Simulation summary

1. KTaS3 (Cc): HSE06 calculated band gap 1.78 eV
2. Cr3S4-type Ti₂FeS₄: r²SCAN volume 16.9 Å³/atom